Computed values

[Tersoff (force field)] Si2C (Imm2), (100) surface, 8.1 Å film: surface energy σ = 1.63 J/m^2
[DFT (PBE)] B2 RuAl (Pm-3m), (110) surface, 8.5 Å film: surface energy σ = 2.23 J/m^2
[MACE-MPA-0 (machine-learned potential)] PbRuO4 (P-421m), (100) surface, 7.1 Å film: surface energy σ = 0.33 J/m^2
[PET-OMat-S (machine-learned potential)] MnAuZn2 (P4/mmm), (110) surface, 3.9 Å film: surface energy σ = 1.00 J/m^2
[DFT (PBEsol)] MnP-type cobalt arsenide, (010)-oriented surface, 3.4 Å thick layer: surface energy σ = 0.89 J/m^2
[DFT (PBEsol)] iron (Fe) (#225), (111)-oriented surface, 15.7 Å thick layer (remark: doubtful): surface energy σ = 3.18 J/m^2; vs experiment: Fe (bcc, Im-3m): mean surface energy = 2.1 J/m²
[PET-MAD-S 1.6 (machine-learned potential)] Al2 As1 Ga1 Sb2 (#44), (100)-oriented surface, 10.7 Å thick layer: surface energy σ = 0.64 J/m^2
[DFT (PBE)] Mg1 Se2 Zn1 (#160), (11-20)-oriented surface, 16.6 Å thick layer: surface energy σ = 0.36 J/m^2
[PET-OMat-S (machine-learned potential)] PtPdSi2 (Pmc21), (010) surface, 6.0 Å film: surface energy σ = 1.73 J/m^2
[PET-OMat-S (machine-learned potential)] palladium (Pd), (111)-oriented surface, 13.7 Å thick layer: surface energy σ = 1.27 J/m^2; vs experiment: Pd (fcc, Fm-3m): mean surface energy = 2.1 J/m²
[DFT (PBE)] As2 Mo1 Nb1 (#44), (100)-oriented surface, 5.0 Å thick layer (remark: doubtful: it includes the strain energy of another functional's geometry): surface energy σ = 1.50 J/m^2
[rigid-ion Morse (force field)] anatase-type SnO2 (I41/amd), (001) surface, 10.4 Å film: surface energy σ = 1.45 J/m^2
[DFT (PBE)] C1 Cd1 Si1 Te1 (#156), (11-20)-oriented surface, 5.8 Å thick layer (remark: doubtful: it includes the strain energy of another functional's geometry): surface energy σ = 0.37 J/m^2
[SevenNet-0 (machine-learned potential)] Ta2O5 (Cmmm), (010) surface, 13.1 Å film: surface energy σ = 0.61 J/m^2
[revPBE] Lu (P63/mmc), (0001) surface, 16.4 Å film (remark: doubtful: it includes the strain energy of another functional's geometry): surface energy σ = 1.03 J/m^2
[EAM (force field)] Al2Cu (P2/m), (001) surface, 13.1 Å film: surface energy σ = 1.26 J/m^2
[PET-MAD-S 1.6+D3(BJ) (machine-learned potential)] cesium tin(IV) iodide (Cs2SnI6) (#225), (111)-oriented surface, 20.0 Å thick layer: surface energy σ = 0.14 J/m^2
[PET-MAD-S 1.6 (machine-learned potential)] YGaO3 (C2/m), (001) surface, 6.0 Å film: surface energy σ = 1.54 J/m^2
[PET-OMat-S (machine-learned potential)] MnP-type platinum monogermanide, (100)-oriented surface, 8.7 Å thick layer: surface energy σ = 1.14 J/m^2
[DFT (r2SCAN)] cubic strontium fluoride, (110)-oriented surface, 8.2 Å thick layer: surface energy σ = 0.64 J/m^2; vs experiment: SrF2 (fluorite, Fm-3m): surface energy = 0.42 J/m² (controlled cleavage)
[WC] ZrTi2 (P6/mmm), (10-10) surface, 12.1 Å film (remark: doubtful: it includes the strain energy of another functional's geometry): surface energy σ = 2.22 J/m^2
[SevenNet-l3i5 (machine-learned potential)] ScInN2 (C2/m), (010) surface, 6.5 Å film: surface energy σ = 1.64 J/m^2
[MACE-MPA-0 (machine-learned potential)] Ge1 Sb2 Se2 Sn1 Te3 (#8), (010)-oriented surface, 5.9 Å thick layer: surface energy σ = 0.06 J/m^2
[PET-OMAD-S (machine-learned potential)] InGaAsSb (R3m), (11-20) surface, 4.4 Å film: surface energy σ = 0.36 J/m^2